Computed values

ZnCs₂SbH (P2₁/m)
functional: PET-OMat-S (machine-learned potential)
bulk elastic modulus: 13 GPa

Nb₈As₃P₅ (Pmm2), tantalum at the niobium position (site 8 of 8), doped with 12.5% tantalum
functional: r2SCAN-L
density of electronic states g(E) within roughly 0.4 eV on either side of the Fermi level: 0.273 states/eV per atom

Sc₅YS₆ (C2/m), neutral scandium monovacancy (site 1 of 3), relative to the pure elements, supercell of 36 atoms
functional: HSE06 hybrid DFT
remark: doubtful: it includes the strain energy of another functional's geometry
ΔE_f: 0.62 eV

CuAgLa₂ (Pmc2₁), (110) facet, slab thickness = 7.3 Å
functional: WC
work function: 3.22 eV

ScTeSe₄ (C2/m), 2D sheet, 1 monolayer
functional: DFT-LDA
density of electronic states g(E) within roughly 0.2 eV on either side of the Fermi level: 0.598 states/eV per atom

In₂Pt₉W (P4/mmm)
functional: HSE12s
density of electronic states g(E) within roughly 0.4 eV on either side of the Fermi level: 0.354 states/eV per atom

InRh₂P (Pmmn), (100) facet, slab thickness = 5.3 Å
functional: DFT-LDA
remark: doubtful: it includes the strain energy of another functional's geometry
specific surface energy: 1.80 J m⁻²

Co₂NbTa (P2₁/m), (010) facet, slab thickness = 5.9 Å
functional: OFR2
remark: doubtful: it includes the strain energy of another functional's geometry
specific surface energy: 2.79 J m⁻²